{"compound": "OH-terminated amorphous Al2O3 (7.2 OH nm⁻²)", "system": "H2 adsorbed on a full inhibitor layer of 2,2,6,6-tetramethyl-3,5-heptanedione (enol) (bound by Hthd + OH* → C11H19O2* + H2O; 1.8 per nm²), 10 Pa gas pressure, 1.11 nm² cell", "method": "transition-state theory on r2SCAN+rVV10", "remark": "this method missed its lab check on layers' densities and losses; one patch of a glass that a learned potential made; the slab has a lower form", "log10(θ) at adsorption-desorption equilibrium for the intact molecule, 250 °C, reactions ignored": -8.2}
{"compound": "OH-terminated amorphous SiO2 (4.1 OH nm⁻²)", "system": "reaction [C4H12NSi]* + Mo(MeCp)(CO)2(NO) → [C4H12NSi]Mo(MeCp)(CO)(NO)* + CO (Mo(MeCp)(CO)2(NO) = dicarbonyl(methylcyclopentadienyl)(nitrosyl)molybdenum) at a full inhibitor layer of bis(dimethylamino)dimethylsilane (bound by SiMe2(NMe2)2 + H* → SiC4H12N* + C2H7N; 2.1 per nm²), 10 Pa gas pressure, 1.45 nm² cell", "method": "transition-state theory on rev-vdW-DF2//r2SCAN+rVV10", "remark": "not checked against measurements; an unconfirmed saddle; one patch of a glass that a learned potential made; the slab has a lower form; with estimated vibrations", "log10 of the net turnover frequency in s⁻¹ at 150 °C, neglecting competing reactions": -15.4, "log10 of the net turnover frequency in s⁻¹ at 250 °C, neglecting competing reactions": -12.7, "log10 of the net turnover frequency in s⁻¹ at 350 °C, neglecting competing reactions": -10.9}
{"compound": "clean (100) surface of TiN", "system": "reaction [C6H9]* + RuO4 → [C6H9]O2RuO2* at a full inhibitor layer of 1-hexyne (bound by BuCCH → C6H9* + ½ H2; 5.6 per nm²), 10 Pa gas pressure, 1.78 nm² cell", "method": "transition-state theory on r2SCAN+rVV10", "remark": "not checked against measurements; from a constrained structure, not a true saddle; its electronic state is in doubt; other bonds change too; the adsorbed precursor is ionized, so this holds only at about one per cell; the rate leaves out the wait in a deeper state, so may be far too fast; the top may be a constrained point on the way into the layer; with estimated vibrations", "Arrhenius activation energy Ea with the adsorbed state as initial state, T = 250 °C [eV]": 0.18, "log10(A / s⁻¹) for the reaction from the adsorbed state at 250 °C": 12.1, "log10 of the forward rate constant from the adsorbed state (s⁻¹) at 250 °C": 10.4}
{"compound": "bare Cu(111) surface", "system": "tricarbonyl(trimethylenemethane)ruthenium adsorbed on a full inhibitor layer of (dimethylamino)dimethyl(octyl)silane (bound by SiMe2(nOct)(NMe2) → SiC12H28N* + ½ H2; 1.3 per nm²), A = 1.48 nm² per cell", "method": "r2SCAN+rVV10", "minimum molecule–inhibitor H–H distance [Å]": 2.28, "precursor Ru height above the top non-hydrogen atom of the undisturbed layer [Å]": 1.3, "adsorbate net charge from Bader analysis [e]": -0.01}
{"compound": "2×1 reconstruction of the Si0.5Ge0.5 (100) surface terminated with one hydrogen per dimerized atom", "system": "reaction Ge-H* + MoCl5 → Ge-Cl* + MoHCl4, A = 1.22 nm² per cell", "method": "rev-vdW-DF2//r2SCAN+rVV10", "remark": "r2SCAN+rVV10 missed its lab check on barriers; one random arrangement of the alloy", "transition-state energy relative to the adsorbed state [eV]": 0.59, "ETS − E(separated reactants) [eV]": -0.21}
{"compound": "bare Co(0001) surface", "system": "dichlorobis(cyclopentadienyl)hafnium adsorbed, A = 0.84 nm² per cell", "method": "transition-state theory on rev-vdW-DF2//r2SCAN+rVV10", "remark": "this method missed its lab check on desorption; crowded by its periodic images; the adsorbed molecule has a nearly broken bond", "Arrhenius E_des for intact molecular desorption at 250 °C [eV]": 1.73, "log10(k_des/s⁻¹) for molecular desorption at 150 °C": -2.6, "log10(k_des/s⁻¹) for molecular desorption at 250 °C": 1.4, "log10(k_des/s⁻¹) for molecular desorption at 350 °C": 4.1, "log10(k_des/s⁻¹) for molecular desorption at 450 °C": 6.0}
{"compound": "amorphous HfO2 with 6.7 × 10¹⁴ F atoms/cm²", "system": "reaction F* + Hf(MeCp)2Me(OMe) → OMe* + Hf(MeCp)2MeF (Hf(MeCp)2Me(OMe) = methoxo(methyl)bis(methylcyclopentadienyl)hafnium), 10 Pa gas pressure, 1.19 nm² cell", "method": "transition-state theory on HSE06-D3(BJ)//r2SCAN+rVV10", "remark": "r2SCAN+rVV10 missed its lab check on sticking probabilities; one patch of a glass that a learned potential made; the saddle may be that of another motion; the slab has a lower form", "Arrhenius activation energy Ea with the adsorbed state as initial state, T = 250 °C [eV]": 1.01, "log10 of the forward rate constant from the adsorbed state (s⁻¹) at 250 °C": 2.6, "log10 of the rate constant of the reverse reaction in s⁻¹ at 250 °C": 7.7, "log10 of the probability of reaction per gas-surface collision at 250 °C": 0.0}
{"compound": "amorphous MoO3 with an OH density of 4.1 nm⁻², as a model of native Mo oxide", "system": "reaction O-[C4H12NSi]* + HfCl4 → O-HfCl3* + [C4H12NSi]Cl at a full inhibitor layer of bis(dimethylamino)dimethylsilane (bound by SiMe2(NMe2)2 + H* → SiC4H12N* + C2H7N; 2.0 per nm²), less one molecule per cell,, 10 Pa gas pressure, 1.46 nm² cell", "method": "transition-state theory on r2SCAN+rVV10", "remark": "not checked against measurements; a surface atom is drawn up, over an unknown barrier; from a constrained structure, not a true saddle; one patch of a glass that a learned potential made; the reference layer relaxed to a lower form; with estimated vibrations", "log10 of the net turnover frequency in s⁻¹ at 150 °C, neglecting competing reactions": -8.7, "log10 of the net turnover frequency in s⁻¹ at 250 °C, neglecting competing reactions": -6.6, "log10 of the net turnover frequency in s⁻¹ at 350 °C, neglecting competing reactions": -5.7}
{"compound": "bare cubic TaN(100), distorted", "system": "MoO2Cl2 adsorbed on a full inhibitor layer of (dimethylamino)trimethylsilane (bound by SiMe3(NMe2) → SiC5H14N* + ½ H2; 1.9 per nm²), 1.54 nm² cell, gas at 10 Pa", "method": "transition-state theory on optB88-vdW//r2SCAN+rVV10", "remark": "not checked against measurements; its electronic state is in doubt; the ideal slab's distortion is peculiar to this cell; with estimated vibrations", "log10(θ) at adsorption-desorption equilibrium for the intact molecule, 400 °C, reactions ignored": 0.0}
{"compound": "bare Ru(0001) surface", "system": "reaction Ru(tmm)(CO)3 → C7H5O3Ru* + H* (by C-H scission; Ru(tmm)(CO)3 = tricarbonyl(trimethylenemethane)ruthenium) at a full inhibitor layer of 1,3-diisopropylimidazol-2-ylidene (bound by IiPr → C9H15N2* + ½ H2; 1.9 per nm²), A = 1.57 nm² per cell", "method": "r2SCAN+rVV10", "remark": "the inhibitors move aside, over an unknown barrier", "reacting C–H bond distance at the saddle point [Å]": 1.55, "reacting H–Ru bond distance at the saddle point [Å]": 1.66, "reacting C–Ru bond distance at the saddle point [Å]": 2.28}
{"compound": "bare Mo(110)", "system": "reaction [C2H5O]* + Ru(tmm)(CO)3 → [C2H5O]Ru(tmm)(CO)2* + CO (Ru(tmm)(CO)3 = tricarbonyl(trimethylenemethane)ruthenium) at a full inhibitor layer of ethanol (bound by EtOH → C2H5O* + ½ H2; 5.9 per nm²), less one molecule per cell,, 1.54 nm² cell, gas at 10 Pa", "method": "transition-state theory on rev-vdW-DF2//r2SCAN+rVV10", "remark": "not checked against measurements; a lower path may exist; from a constrained structure, not a true saddle; the reference layer relaxed to a lower form; the top may be a constrained point on the way into the layer; with estimated vibrations", "Arrhenius activation energy Ea with the adsorbed state as initial state, T = 250 °C [eV]": 0.88, "log10 of the forward rate constant from the adsorbed state (s⁻¹) at 250 °C": 5.0, "log10 of the probability of reaction per gas-surface collision at 250 °C": -11.7}
{"compound": "O-MoO2Br*-bearing amorphous WO3 surface (4.1 OH per nm², representing native WOx) formed by O-H* + MoO2Br2 → O-MoO2Br* + HBr", "system": "H2 adsorbed, 10 Pa gas pressure, 1.46 nm² cell", "method": "transition-state theory on HSE06-D3(BJ)//r2SCAN+rVV10", "remark": "not checked against measurements; one patch of a glass that a learned potential made", "log10(θ) at adsorption-desorption equilibrium for the intact molecule, 250 °C, reactions ignored": -6.8}
{"compound": "Cu2O(100) with 5.6 bridging OH per nm² (a model of copper's native oxide), carrying the product of O-H* + MoO2(acac)2 → O-MoO2(acac)* + Hacac", "system": "reaction MoO2(acac)* + H2 → MoHO(OH)(acac)*, A = 1.43 nm² per cell", "method": "r2SCAN+rVV10", "remark": "the precursor's own reaction is doubtful", "dTS(H–O) of the bond formed in the reaction [Å]": 1.22, "dTS(Mo–H) of the bond formed in the reaction [Å]": 1.90, "transition-state distance of the cleaved H-H bond [Å]": 1.09, "lower bound on the saddle-point imaginary frequency [cm⁻¹]": 1429}
{"compound": "GaN(0001) with 0.75 ML OH + 0.25 ML H2O on the surface Ga atoms", "system": "HfCl4 adsorbed, A = 1.05 nm² per cell", "method": "rev-vdW-DF2//r2SCAN+rVV10", "remark": "not checked against measurements; includes a surface proton's move; the polar slab has an unscreened field; the slab has a lower form", "adsorption energy of the intact molecule, negative when bound [eV]": -1.71}
{"compound": "wurtzite CoO(0001) with 5.7 bridging OH per nm² (a model of native cobalt oxide)", "system": "bis(ethylcyclopentadienyl)ruthenium adsorbed on a full inhibitor layer of 3-hexyne (bound by hexyne + H* → C6H11*; 2.8 per nm²), A = 1.40 nm² per cell", "method": "transition-state theory on HSE06-D3(BJ)//r2SCAN+rVV10", "remark": "not checked against measurements; with estimated vibrations", "log10(k_des/s⁻¹) for molecular desorption at 150 °C": 11.8}
{"compound": "H/Si(110) (1 H on each first-layer Si)", "system": "(cyclopentadienyl)tris(dimethylamido)hafnium adsorbed, 10 Pa gas pressure, 1.25 nm² cell", "method": "transition-state theory on rev-vdW-DF2//r2SCAN+rVV10", "remark": "not checked against measurements", "log10(θ) at adsorption-desorption equilibrium for the intact molecule, 250 °C, reactions ignored": -10.3}